Task: estimate the DFT-PBEsol result for chalcopyrite AgAlTe₂ ((100) biaxial strain, ε = -1.5%).
Answer: electron effective mass m* 0.10 m0

Task: estimate the DFT (LDA) result for NbRuCoAl (space group Pmmm).
Answer: E_f -0.41 eV per atom

Q: What does DFT-r2SCAN give for HgAsP (space group P3m1) (remark: doubtful: it relaxed to a cell whose proportions differ from the given one's by over 8%)?
A: The E_f is 0.04 eV per atom.

Task: estimate the DFT-HSE06 result for Al₃B₃P₄As₂ (space group P3m1).
Answer: stiffness matrix element C13 50.73 GPa, stiffness matrix element C33 275.9 GPa, stiffness matrix element C44 59.75 GPa, polycrystalline Poisson's ratio ν (Hill average) 0.225, empirical Vickers hardness estimate 10.87 GPa and longitudinal sound speed in the polycrystalline material 7.934 km/s

Q: What does DFT-PBEsol give for InSbS₂ (space group C2/m)?
A: The volume is 25.9 Å³/atom.

Task: estimate the PBEsol+SOC result for CrFe₂Pd (space group Fm3̄m) (remark: not the ground state; doubtful).
Answer: net magnetization 0.77 μB/atom

Task: estimate the TM result for Pb2Cr3As2O2 (space group I-4m2) (-3% biaxial strain in the (001) plane, other dimensions held).
Answer: density of states within about 0.2 eV of the Fermi energy 0.567 states/eV per atom, near-E_F spin polarization 56.39 % and maximum local spin moment 3.013 μB

Task: estimate the DFT-r2SCAN result for NbCrMo2C2N2 (space group P-3m1).
Answer: E_f -0.36 eV per atom

Task: estimate the M06-HF result for LaInTeSe (space group Pm).
Answer: calculated E_g^dir 4.776 eV

Task: estimate the DFT-PBEsol result for Na2H4GaO4Cl (space group P4/nmm).
Answer: electron effective mass m* 0.44 m0

Task: estimate the DFT-r2SCAN result for Al₅As₃Se₃ (space group Pmm2) (at p = 1.5 GPa).
Answer: volume 23.4 Å³/atom

Q: What does DFT-r2SCAN give for Ge₅C₇ (space group Cm) ((001) biaxial strain, ε = -2.4%)?
A: The density of states within about 0.4 eV of the Fermi energy is 0.181 states/eV per atom and the average of the two in-plane principal stresses (tension taken as positive) is -8.754 GPa.

Task: estimate the vdW-DF-C09 result for Sr2PtAuIn12 (space group I4/mmm).
Answer: E_f -0.30 eV per atom

Task: estimate the r2SCAN+SOC result for Zr6RuRh (space group I4/mmm).
Answer: E_f -0.37 eV per atom

Q: What does DFT-PBEsol give for FeHfF6 (space group R-3)?
A: The E_f is -3.13 eV per atom.

Task: estimate the DFT-r2SCAN result for CaSnO₃ (space group R3̄) ([0001], [11̄00] shear strain component = +0.75%).
Answer: electron effective mass m* 0.38 m0